Computed values

gaseous SiMe2(NHMe)⁻, singlet, anion of: dimethyl(methylamido)silicon; ωB97X-D3(BJ); zero-point energy: 3.435 eV